DFT results

Task: estimate the r²SCAN+rVV10//rev-vdW-DF2 result for CH₃CH₂I(ads) on Ru(0001) at a preadsorbed TMM coverage of 2.9 nm⁻² (1.02 nm² cell, tmm: trimethylenemethane) (remark: the same calculation in rev-vdW-DF2 missed its lab check on clean surfaces).
Answer: adsorption energy E_ads (negative = bound) -0.40 eV

Q: What does rev-vdW-DF2 give for N(CH₃)₂-precovered (3.9 nm⁻²), Si-terminated TaSi₂(101̄2) with adsorbed SiH₃CH₃ (surface cell area 1.53 nm²) (remark: this method missed its lab check on clean surfaces; an adsorbed state may be short-lived)?
A: The adsorption energy E_ads (negative = bound) is -0.28 eV.